Computed values

## Mg5ZnSSe2Te3 (space group #6)
HSE06 results
remark: doubtful: it includes the strain energy of another functional's geometry
excess enthalpy over a mechanical mixture of Pm Zn6SSe2Te3 and Pm Mg6SSe2Te3: 16.34 meV atom⁻¹

## CaPdTe (space group #109)
r2SCAN results
density: 6.019 g/cc
mean NN distance: 2.819 Å
lattice parameter a: 4.305 Å
c-axis lattice parameter: 16.32 Å
average distance from the Ca site to its 12 nearest neighbors: 3.380 Å

## Zr3Sn (space group P63/mmc)
PBEsol results
remark: without LO-TO splitting
maximum zone-center phonon frequency (no LO-TO splitting): 200 1/cm

## In2Al4N3P3 (space group #156)
r2SCAN-L results
cell volume per atom: 16.9 Å³/atom

## Sr5Se3STe (space group #8)
AM05 results
remark: doubtful: it includes the strain energy of another functional's geometry
excess enthalpy over a mechanical mixture of I4/m Sr5Se4Te and I4/m Sr5S4Te: 2.910 meV atom⁻¹

## Si3CSn2 (space group #44), biaxially strained by -0.75% in the (100) plane
PBEsol results
density of states within about 0.2 eV of the Fermi energy: 0.170 states/eV per atom
strain-induced change in total energy: 0.792 meV atom⁻¹
average in-plane stress (σxx + σyy)/2 (tensile > 0): -0.956 GPa

## Nb2Pd (space group #140), using the Nb2Ni cell parameters
PBEsol results
minimum optical phonon frequency ω_min at the Γ point (imaginary modes negative): 82.73 1/cm

## NaAuC2 (space group #187)
r2SCAN results
cell volume per atom: 21.5 Å³/atom

## Ti2MoNi (space group #225)
HSE06 results
remark: doubtful: it includes the strain energy of another functional's geometry
ΔHf: -0.25 eV per atom

## Ca2AsI (space group R-3m)
LDA results
remark: without LO-TO splitting
maximum zone-center phonon frequency (no LO-TO splitting): 237 1/cm

## Ba2LaTaO6 (space group #12)
GW (G₀W₀@HSE06) results
computed bandgap: 5.53 eV

## TiAs (space group #194), at 5 GPa
r2SCAN results
basal-plane resistivity due to electron-phonon scattering at 300 K: 29.18 uOhm cm
phonon-limited electrical resistivity ρc at 300 K: 38.89 uOhm cm
λ: 0.176
mean free path le of conduction electrons at 300 K: 7.710 nm

## In2BrCl (space group #6)
PBEsol results
highest phonon frequency at q = 0 for the cell used in the calculation: 127.0 1/cm
excess enthalpy over a mechanical mixture of Cmcm InCl and Cmcm InBr: 6.533 meV atom⁻¹

## Rb2ZnCl4 (space group I4/mmm)
LDA results
C13: 20.55 GPa
C33: 56.96 GPa
C44: 5.84 GPa
Poisson's ratio from the Hill-averaged bulk and shear moduli: 0.335
longitudinal sound velocity vl (polycrystalline): 3.576 km/s
shear sound speed (polycrystalline): 1.781 km/s

## AuPt (space group #59)
r2SCAN results
cell volume per atom: 16.4 Å³/atom

## Y2Mn2CoCuGe4 (space group #21)
PBEsol results
minimum optical phonon frequency ω_min at the Γ point (imaginary modes negative): 86.42 1/cm

## BaSrMgTe3 (space group #63)
PBEsol results
hole eff. mass (directional harmonic avg.): 0.437 mₑ

## InBiO2 (space group #12)
MACE-MPA-0 (machine-learned potential) results
cell volume per atom: 17.2 Å³/atom

## Ag3H2F (space group #139)
r2SCAN results
density: 7.266 g/cc
mean NN distance: 1.848 Å
lattice parameter a: 3.670 Å
c-axis lattice parameter: 11.69 Å
average distance from the Ag site to its 6 nearest neighbors: 2.399 Å

## Ba3SrCa4Sn4 (space group Pm)
PET-MAD-S 1.6 (machine-learned potential) results
cell volume per atom: 37.3 Å³/atom

## Ge2SeTe (space group #160)
r2SCAN+rVV10 results
remark: without LO-TO splitting
maximum zone-center phonon frequency (no LO-TO splitting): 218 1/cm

## CuInSiS4 (space group #82), using the CuInSiSe4 cell parameters
r2SCAN results
remark: without LO-TO splitting
maximum zone-center phonon frequency (no LO-TO splitting): 464 1/cm

## ZnTe (space group F-43m), +3% shear strain between [001] and [110]
r2SCAN results
static εr: 10.5
expt.: unstrained ZnTe (zincblende, F-43m): static permittivity = 10.1 (single crystal)

## scheelite ZrGeO4
DD-r2SCANH results
computed minimum direct band gap: 6.842 eV